DFT results

r2SCAN run on Nb12AuSn3 (Pmmm) finished: occupation n_4d per Nb atom = 4.3, occupied Nb 4d band center relative to the Fermi level = -1.87 eV, occupation n_5d per Au atom = 9.4, occupied Au 5d band center relative to the Fermi level = -5.63 eV, occupation n_5s per Sn atom = 1.2, occupied Sn 5s band center relative to the Fermi level = -8.43 eV
r2SCAN run on tetragonal Al₄La₂MgPt₃ (P4̄m2, tetragonal) finished: imaginary part of the interband dielectric function at 3 eV = 7.1, imaginary part of the interband dielectric function at 5 eV = 8.8
r2SCAN+rVV10 run on orthorhombic SrCd₂Br₆·8H₂O (P2₁2₁2, orthorhombic) finished: density of states effective mass for electrons = 0.41 m₀, Nc at room temperature = 6.5e+18 per cm³, energy offset of the second conduction band from the first = 0.11 eV, mh* = 3.4 m₀, density-of-states mass md* for holes = 5.6 m₀, Nv at room temperature = 3.3e+20 per cm³
r2SCAN run on triclinic Mo₄Nb₂Ti₅ (P1̄, triclinic) finished: CIELAB lightness L* = 81, colour parameter a* = 0.00, b* coordinate in CIELAB colour space = 4, C*ab = 4